Computed values

When SrCaO2 in R-3m (at 2 GPa) is calculated with rigid-ion Morse (force field), the V/N is 14.9 Å³/atom.

When Mg2AgCd in Fm-3m, cubic (at 2 GPa) is calculated with revPBE+D3(BJ), the V/N is 17.7 Å³/atom.